Within HSE06+D3(BJ), a substitutional gold impurity at the germanium site in germanium disulfide (GeS2) (space group P42/nmc, no. 137) (substituted fraction x = 1/8) is found to have a theoretical widest gap near the Fermi level of 0.637 eV, a theoretical gap between filled and empty levels of 0.000 eV, a net spin moment of the cell of 1.003 μB and a largest spin moment on one atom of 0.112 μB. In experiments on undoped GeS2 (phase not stated), the band gap is 3.4 eV.

Within PET-OMat-S (machine-learned potential), Cu5CoPt2Ni6 (space group Cm, no. 8) is found to have a shear modulus (Hill average) of 61.18 GPa, a Young's modulus (Hill average) of 164.7 GPa, a highest zone-centre vibration of the computed cell of 270.5 cm⁻¹, a Poisson's ratio (Hill average) of 0.346, a longitudinal speed of sound in a polycrystal of 4.843 km/s and a transverse speed of sound in a polycrystal of 2.349 km/s.

Within vdW-DF-cx, neutral antisite germanium on the palladium sublattice in Ca3PdGa3Ge2 (space group P31m, no. 157) (relative to the pure elements, supercell of 54 atoms) (remark: doubtful: it includes the strain energy of another functional's geometry) is found to have a defect formation energy of 0.69 eV.

Within PBEsol, ordered AlAs0.25P0.25Sb0.5 (space group C2, no. 5) is found to have a hole mass (harmonic mean over directions) of 0.258 m_e and an energy of mixing from Al2AsSb and Al2PSb in the I-42d structure of 1.025 meV/atom.

FePtCu (space group Imm2, no. 44) was studied in PBEsol, where its lattice constant a equals 2.678 Å, its lattice constant b equals 3.655 Å, its lattice constant c equals 7.829 Å, its density equals 13.63 g/cm³, its mean distance to the nearest neighbour equals 2.593 Å and its shortest distance between two atoms equals 2.588 Å.

Within r2SCAN+SOC, a substitutional arsenic impurity at the tellurium site in Cu2CdGeSe2Te2 (space group Fmm2, no. 42) (substituted fraction x = 1/8) (remark: doubtful: it includes the strain energy of another functional's geometry) is found to have a substitution energy of 0.56 eV.

Within r2SCAN, Mg4W3TeO16 (space group C2, no. 5) (remark: doubtful) is found to have a hole mass (harmonic mean over directions) of 4.701 m_e.

Mg2Pd3Cu3 (space group Pmmm, no. 47) was studied in PBEsol, where its density of states within about 0.4 eV of the Fermi level equals 0.255 states/eV per atom.